Calculated properties

Calculations on a full inhibitor layer of butanethiol (bound by BuSH + OH* → C4H9S* + H2O) on a-SiO2 slab with 4.1 surface OH per nm² (1.45 nm² cell, 3.4 molecules per nm²) with optB88-vdW//r2SCAN+rVV10 (remark: r2SCAN+rVV10 missed its lab check on layers' densities and losses; one patch of a glass that a learned potential made; the full layer is unfavourable at 200 °C and 100 Pa; the slab has a lower form; this layer may not form) yield a mean reaction energy per molecule of 0.17 eV and a reaction energy of putting back the most weakly held molecule of 0.51 eV. With r2SCAN+rVV10, we obtain for a full inhibitor layer of hexafluoroacetylacetone (enol) (bound by Hhfac → C5HO2F6* + ½ H2) on pristine Ru(0001) (1.57 nm² cell, 2.5 molecules per nm²) (remark: this method missed its lab check on layers' densities and losses) a mean reaction energy per molecule of -2.23 eV and a reaction energy of putting back the most weakly held molecule of -1.80 eV. With r2SCAN+rVV10, we obtain for a full inhibitor layer of pyrrole (bound by pyrrole → C4H4N* + ½ H2) on pristine W(110) (1.48 nm² cell, 4.7 molecules per nm²) (remark: this method missed its lab check on layers' densities and losses; the full layer is unfavourable at 200 °C and 100 Pa) a mean reaction energy per molecule of -1.37 eV and a reaction energy of putting back the most weakly held molecule of -0.40 eV. With HSE06-D3(BJ)//r2SCAN+rVV10, we obtain for a full inhibitor layer of butylphosphonic acid (bound by BuPO3H2 + OH* → PC4H10O3* + H2O) on a-HfO2 slab with 6.7 surface OH per nm² (1.19 nm² cell, 3.3 molecules per nm²) (remark: r2SCAN+rVV10 missed its lab check on layers' densities and losses; one patch of a glass that a learned potential made; sensitive to the site; some protons have moved) a mean reaction energy per molecule of -1.95 eV and a reaction energy of putting back the most weakly held molecule of -1.53 eV. Calculations on a full inhibitor layer of methanethiol (bound by MeSH → CH3S* + ½ H2) on pristine Cu(111) (1.48 nm² cell, 6.1 molecules per nm²) with RPBE//r2SCAN+rVV10 (remark: r2SCAN+rVV10 missed its lab check on layers' densities and losses) yield a mean reaction energy per molecule of -0.17 eV and a reaction energy of putting back the most weakly held molecule of 0.05 eV. Calculations on a full inhibitor layer of (3-aminopropyl)triethoxysilane (bound by APTES + OH* → SiC9H22NO3* + H2O) on a-Al2O3 slab with 7.2 surface OH per nm² (1.11 nm² cell, 2.7 molecules per nm²) with r2SCAN+rVV10 (remark: this method missed its lab check on layers' densities and losses; another form of the layer is likelier; one patch of a glass that a learned potential made; some protons have moved; the full layer is unfavourable at 200 °C and 100 Pa; the slab has a lower form) yield a mean reaction energy per molecule of -0.43 eV and a reaction energy of putting back the most weakly held molecule of -0.16 eV. Calculations on a full inhibitor layer of octylphosphonic acid (bound by OctPO3H2 + NH2* → PC8H18O3* + NH3) on amorphous Si3N4 with 4.3×10¹⁴ cm⁻² NH2 and 4.3×10¹⁴ cm⁻² NH (1.16 nm² cell, 4.3 molecules per nm²) with ωB97M-V//r2SCAN+rVV10 (remark: r2SCAN+rVV10 missed its lab check on layers' densities and losses; one patch of a glass that a learned potential made; the slab has a lower form) yield a mean reaction energy per molecule of -1.81 eV and a reaction energy of putting back the most weakly held molecule of -1.85 eV. Calculations on a full inhibitor layer of chlorotrimethylsilane (bound by SiMe3Cl → SiC3H9* + Cl*) on clean TiN (100) facet (1.78 nm² cell, 2.2 molecules per nm²) with r2SCAN+rVV10 (remark: this method missed its lab check on layers' densities and losses; its electronic state is in doubt) yield a mean reaction energy per molecule of -0.80 eV and a reaction energy of putting back the most weakly held molecule of -0.59 eV.